interstitial H near the interface of monoclinic ZrO2(001) on amorphous SiO2, 0.7 Å into the amorphous SiO2 from interface 1, bonded to 1 O at charge +1, bonded to 1 Si at charge -1
functional: HSE
remark: one site in one model; one charge is only metastable; its depth differs with its charge; this method missed its lab check
trap energy above the monoclinic ZrO2 valence band, +1/0 transition: 6.39 eV
EC(m-ZrO2) − E(+1/0): -1.18 eV
E(+1/0) − EV, with EV of amorphous SiO2: 6.93 eV
thermodynamic transition level (+1/0), energy below the conduction band minimum of amorphous SiO2: 0.54 eV